First-principles data

AlCu₂IrSc₄ [#166] by PET-MAD-S 1.6 (machine-learned potential) → polycrystalline shear modulus in the Voigt-Reuss-Hill approximation 44.11 GPa, Young's modulus (Voigt–Reuss–Hill average) 113.7 GPa, elastic constant C11 150.3 GPa, elastic constant C12 68.52 GPa, elastic constant C13 48.72 GPa, elastic constant C33 177.5 GPa
InPt₂Gd [#194] by MACE-MPA-0 (machine-learned potential) → atomic volume 21 Å3/atom
cubic perovskite SrSiO₃, Bi-for-Si substitution (Bi_{Si}), 1 out of 8 by DFT-PBEsol (remark: doubtful: the cell isn't fully relaxed) → substitution energy 7.1 eV
AlGa₃PSb₃ [#156], (112̄0) slab, 8.4 Å thick layer by HISS+SOC (remark: doubtful: this k-mesh is coarse for a metal) → VBM depth below vacuum 5.3 eV
HgCdS₂ [#156], (112̄0) slab, 4.1 Å thick layer by DFT-HSE06 → theoretical minimum direct band gap 2.730 eV
TiZr₂HfTe₈ [#10], Br-for-Te substitution (Br_{Te}) (next to 1 Ti and 2 Zr), 1 out of 16 by r²SCAN+D3(BJ) → cell parameter a 6.717 Å, cell parameter along the b axis 7.844 Å, lattice parameter c 6.803 Å, ⟨d⟩ from the doped site to its 3 NNs 2.842 Å, per-atom volume change ΔV/V0 0.053 %
Mo₂Ti₃Ta [#123] by MACE-MPA-0 (machine-learned potential) → elastic constant C44 20.41 GPa, Poisson's ratio νH in the Hill approximation 0.380, longitudinal sound velocity vl (polycrystalline) 4.563 km/s, polycrystalline transverse sound velocity 2.007 km/s, ΘD (elastic) 263.4 K
Ge₄SSe₃ [#4], I-for-Se substitution (I_{Se}) (site 1 of 3), 1 out of 12 by r²SCAN+rVV10+SOC (remark: doubtful: it includes the strain energy of another functional's geometry) → substitution energy 1.0 eV
In₂La₅As [#140], Ge-for-As substitution (Ge_{As}), 1 out of 4 by DFT-r2SCAN → substitution energy 1.0 eV
vacancy-ordered double perovskite Cs₂TeCl₆, (111) slab, 18.1 Å thick layer by SCAN → VBM depth below vacuum 6.3 eV
Bi2Te3-type In2Te3 [R-3m], Sc substituting for In, 1 in 14 by r²SCAN+rVV10 → substitution energy -2.3 eV
Zn₂Ag₂La, (100) thin film, around 8 Å in thickness, indices relative to the ordered structure's axes by DFT (LDA) → average DOS within approximately ±0.2 eV of the Fermi level 0.575 states/eV per atom
InCaBr₃, (010) thin film, slab thickness of about 14 Å by DFT-HSE06 → theoretical energy band gap 3.4 eV
VBaS₃, (110) thin film, thickness ≈ 11 Å, Te substituted for the outermost S by DFT-r2SCAN (remark: doubtful) → work function Φ 4.2 eV
V2CuGa [P21/m], (010) surface, 6.2 Å film by DFT-r2SCAN → E_surf 2.1 J/m2
Ni₅Pt₆Si [#65], (010) slab, 11.5 Å thick layer by r²SCAN+rVV10 → average DOS within approximately ±0.2 eV of the Fermi level 0.956 states/eV per atom, spin polarisation of the electronic states near the Fermi level -60.21 %, largest on-site spin moment 1.075 Bohr magnetons
Ti2RuNiSb2 [I-42d] by DFT-r2SCAN → effective mass of electrons 0.99 m0
Mg2Pb2TeSSe2 [P-1] by DFT-HSE06 (remark: doubtful) → effective mass of electrons 0.37 m0
SrTcO3, (110) film, about 10 Å thick (on the ordered crystal's own axes), with Se for the outermost O by TASK → conduction band minimum below the vacuum level 4.0 eV
YNaP₂O₇ [#4], Si-for-P substitution (Si_{P}) (site 1 of 2), 1 out of 8 by vdW-DF-cx → cell spin magnetic moment 1 Bohr magnetons, largest on-site spin moment 0.438 Bohr magnetons
CsCl-type RuSi [#221], Li-for-Si substitution (Li_{Si}), 1 out of 16 by DFT (LDA) → average DOS within approximately ±0.4 eV of the Fermi level 0.247 states/eV per atom
Bi₂AgPt [#164], (101̄0) slab, 11.5 Å thick layer by HSE12 (remark: doubtful: it includes the strain energy of another functional's geometry) → E_surf 0.6 J/m2
Ag₈AuPt₂ [#12], (100) slab, 14.0 Å thick layer by DFT-r2SCAN → E_surf 1.6 J/m2
FrAsH [#12], (010) slab, 11.5 Å thick layer by DFT-PBEsol → VBM depth below vacuum 2.1 eV